Simulation summary

| compound | symmetry | case | functional | computed smallest direct gap [eV] | experimental value |
|---|---|---|---|---|---|
| GeC5 | P3m1, trigonal | +2.4% biaxial strain in the (0001) plane, other dimensions held | r2SCAN meta-GGA | 2.506 | - |
| KAuBrI | R3m | at 1.5 GPa | HSEsol | 1.174 | - |
| InAl3O6 | R3, rhombohedral | - | HSE06@PBE | 5.508 | - |
| K2MoO4 | Fd-3m | - | r2SCAN meta-GGA | 4.956 | - |
| ZrGeO4 (zirconium orthogermanate) | Cmmm, orthorhombic | at 6 GPa | GGA-PBE | 1.551 | - |
| SnSiSe4 | C2, monoclinic | - | r2SCAN meta-GGA | 1.310 | - |
| Li2CdSnS4 | Pmn2_1, orthorhombic | +1.5% biaxial strain in the (010) plane | GGA-PBEsol | 1.843 | unstrained Li2CdSnS4 (orthorhombic, Pmn21): band gap 3.26 eV |
| GeSi2N4 | Cc, monoclinic | +1.6% uniaxial strain along [100], other dimensions held | PBEsol+D3(BJ) | 3.110 | - |